freestanding HfO₂ membrane with (100) faces and 3 cation layers, derived from the antipolar orthorhombic Pbca polymorph, Miller indices referred to a 10.0 × 5.2 × 5.0 Å cell, clean surface | r2SCAN+rVV10 (remark: not checked against measurements) | energy of the crystal that it was cut from relative to the bulk monoclinic (P21/c) phase: 24.0 meV per cation
polar o-phase (Pca21) ZrO₂ (001) film with 6 layers of metal ions and vacuum on both sides, pristine surfaces, polar along [001], lateral lattice parameters relaxed, initial cell areas, faces identified by the initial polarization | r2SCAN+rVV10 (remark: not checked against measurements) | energy of the crystal that it was cut from relative to the bulk monoclinic (P21/c) phase: 34.8 meV per cation